Simulation summary

Ti3PtN (space group #63) by r2SCAN → formation energy -1.32 eV per atom
CuInSnS4 (space group #95) by r²SCAN+rVV10 → volume 20.5 Å³ per atom
Rb2K3CuAs2 (space group P63/mmc) by r2SCAN → volume 35.3 Å³ per atom
Lu6In5RhO18 (space group #8) by r²SCANh → calculated least direct gap 2.08 eV, density 8.37 g/cm³, energy above competing phases 78 meV/atom
MnRh2Te4 (space group #12) by r²SCAN+rVV10 → magnetic moment 0.00 μB per atom
AuCu3-type ScIn3 (space group Pm-3m) by r²SCAN+rVV10 → magnetic moment 0.00 μB per atom
baddeleyite-type tantalum oxynitride, interstitial Mn by r²SCAN, against HSE06's band edges → defect's deepest level, from the nearer band edge 1.14 eV
ZrMoSi (space group #62), (001) facet by r2SCAN → work function 4.09 eV